Simulation summary

transition-state theory on r2SCAN+rVV10 run on clean Cu(111) surface, reaction Ru(EtCp)2 → Ru(EtCp)* + EtCp* (Ru(EtCp)2 = bis(ethylcyclopentadienyl)ruthenium) at a full inhibitor layer of octylphosphonic acid (bound by OctPO3H2 → PC8H18O3* + ½ H2; 5.4 per nm²), less one molecule per cell,, 1.48 nm² supercell, gas pressure 10 Pa (remark: not checked against measurements; a surface atom is drawn up, over an unknown barrier; an inhibitor lifts off the surface, over an unknown barrier; from a constrained structure, not a true saddle; includes a rearrangement of the surface; the inhibitors move aside, over an unknown barrier; the reference layer relaxed to a lower form; with estimated vibrations) finished: base-10 logarithm of the Arrhenius A factor for reaction from the adsorbed precursor state in s⁻¹ at 250 °C = 13.9, log10 of the rate constant from the adsorbed state in s⁻¹ at 250 °C = -35.1
transition-state theory on r2SCAN+rVV10 run on bare TiN(100), reaction [C2H5S]* + Ru(tmm)(CO)3 → [C2H5S]Ru(tmm)(CO)2* + CO (Ru(tmm)(CO)3 = tricarbonyl(trimethylenemethane)ruthenium) at a full inhibitor layer of diethyl disulfide (bound by Et2S2 → 2 C2H5S*; 2.8 per nm²), 1.78 nm² cell, gas at 10 Pa (remark: not checked against measurements; a higher saddle may lie on the way; from a constrained structure, not a true saddle; its electronic state is in doubt; with estimated vibrations) finished: Arrhenius activation energy for reaction from the adsorbed state (250 °C) = 2.42 eV, base-10 logarithm of the Arrhenius A factor for reaction from the adsorbed precursor state in s⁻¹ at 250 °C = 11.3, log10 of the rate constant from the adsorbed state in s⁻¹ at 250 °C = -12.0
r2SCAN+rVV10 run on clean W(110) surface, reaction C3H9Si* → CH3* + C2H6Si* at a full inhibitor layer of chlorotrimethylsilane (bound by SiMe3Cl → SiC3H9* + Cl*; 2.0 per nm²), 1.48 nm² periodic slab model finished: partial charge of the reacting W atom at the transition state from Bader analysis = 0.22 e, partial charge of the reacting Si atom at the transition state from Bader analysis = 1.39 e, partial charge of the reacting C atom at the transition state from Bader analysis = -0.47 e
optB88-vdW//r2SCAN+rVV10 run on methyl-functionalized amorphous SiO2 (model of SiOCH) with 2.8 Si-CH3/nm² and 1.4 OH/nm², reaction O-H* + Ni(dmap)2 → O-Ni(dmap)* + Hdmap (Ni(dmap)2 = bis(1-dimethylamino-2-propoxo)nickel) at a full inhibitor layer of (dimethylamino)trimethylsilane (bound by SiMe3(NMe2) + H* → SiC3H9* + C2H7N; 0.7 per nm²), 1.45 nm² periodic slab model (remark: not checked against measurements; one patch of a glass that a learned potential made; the slab may have a lower form) finished: ΔE_rxn (separated reactants → adsorbed products) = -0.39 eV, reaction energy including product desorption, relative to the separated reactants = 0.91 eV
transition-state theory on r2SCAN+rVV10 run on clean Ru(0001) surface, reaction Hf(NMe2)4 → Hf(NMe2)3* + NMe2* (Hf(NMe2)4 = tetrakis(dimethylamido)hafnium) at a full inhibitor layer of butyltrihydroxysilane (bound by Si(nBu)(OH)3 → SiC4H11O3* + ½ H2; 5.1 per nm²), 1.57 nm² supercell, gas pressure 10 Pa (remark: not checked against measurements; a surface atom is drawn up, over an unknown barrier; from a constrained structure, not a true saddle; includes a rearrangement of the surface; the inhibitors move aside, over an unknown barrier; with estimated vibrations) finished: base-10 logarithm of the Arrhenius A factor for reaction from the adsorbed precursor state in s⁻¹ at 250 °C = 8.6, log10 of the rate constant from the adsorbed state in s⁻¹ at 250 °C = -53.6
HSE06-D3(BJ)//r2SCAN+rVV10 run on HfO2 (amorphous, 6.7 OH/nm²) with the adsorbate from O-H* + Ru(PhEt)(Et-chd) → O-Ru(PhEt)(Et-chd·H)*, reaction Ru(PhEt)(Et-chd·H)* + H2 → Ru(Et-chd·H)(H2)* + PhEt (with further changes of bonds), 1.19 nm² periodic slab model (remark: not checked against measurements; one patch of a glass that a learned potential made; other bonds change too; the precursor's own reaction is doubtful) finished: ΔE_rxn (separated reactants → adsorbed products) = -0.29 eV, reaction energy including product desorption, relative to the separated reactants = 0.01 eV, gaseous product desorption energy = 0.30 eV
r2SCAN+rVV10 run on amorphous Si3N4 with 4.3 NH2 and 4.3 NH per nm², reaction N-H* + HfCl4 → N-HfCl3* + HCl at a full inhibitor layer of (3-aminopropyl)triethoxysilane (bound by APTES → SiC9H22NO3* + H*; 1.7 per nm²), 1.16 nm² cell (remark: not checked against measurements; its edge-sharing tetrahedra may be unusually reactive; one patch of a glass that a learned potential made; the reference layer relaxed to a lower form; the slab has a lower form) finished: transition-state energy relative to the separated reactants = -0.39 eV, barrier height measured from the adsorbed state = 1.46 eV, change in transition-state energy on inhibition, inhibited minus uninhibited, most favourable site on each surface = 0.90 eV
r2SCAN+rVV10 run on clean Ir(111) surface, reaction Hf(NMe2)4 → Hf(NMe2)3* + NMe2* (Hf(NMe2)4 = tetrakis(dimethylamido)hafnium), 1.02 nm² periodic slab model (remark: crowded by its periodic images; the saddle may be that of another motion) finished: d_TS(Hf–N) of the bond cleaved in the reaction = 3.55 angstrom, TS imaginary frequency (lower bound) = 215 cm-1
HSE06-D3(BJ)//r2SCAN+rVV10 run on amorphous Al2O3 film surface with an areal OH density of 7.2/nm², (cyclopentadienyl)indium adsorbed on a full inhibitor layer of aniline (bound by aniline + OH* → C6H6N* + H2O; 4.5 per nm²), 1.11 nm² periodic slab model (remark: not checked against measurements; one patch of a glass that a learned potential made; the slab has a lower form) finished: adsorption energy of the intact molecule, negative when bound = -0.36 eV
transition-state theory on rev-vdW-DF2//r2SCAN+rVV10 run on H/Si(110) (1 H on each first-layer Si), reaction Ge2H6 → GeH2(GeH3)* + H* (opening one of the surface's Si-Si bonds), 1.25 nm² supercell, gas pressure 10 Pa (remark: this method missed its lab check on sticking probabilities; a higher saddle may lie on the way; other bonds change too) finished: Arrhenius activation energy for reaction from the adsorbed state (250 °C) = 2.19 eV, log10 of the rate constant from the adsorbed state in s⁻¹ at 250 °C = -9.2, log10(k_rev/s⁻¹) at 250 °C = 0.1, log10(r_fwd / s⁻¹) per site at 250 °C, reverse reaction neglected = -18.8